{"compound": "ordered Hf₀.₅Zr₀.₅O₂", "space_group": "No. 7", "system": "Mgᵢ diffusion, an ordered alloy, path: the lowest for long-range travel along one line, charge +2", "method": "PBEsol", "remark": "a rival form or path lies close; not checked against measurements", "volume of migration, defined as +∂Em/∂p [Å3]": -1.1, "dE_m/dε for in-plane biaxial strain, (001) plane (ε > 0 in tension) [meV/%]": 15, "strain derivative of the migration barrier for uniaxial stress along [100] (tensile strain positive) [meV/%]": -18}